Simulation summary

wurtzite GaN, W<sub>Ga</sub>, charge +3, atom: W with 4 N at 1.88 Å, part of the defect; PBEsol ΔSCF on r2SCAN geometries (remark: such values missed their lab check, which had only other elements; the reference defect: metastable, as the same atoms form a lower defect); W 4f core-level binding energy shift relative to interstitial W in charge state 0: 4.99 eV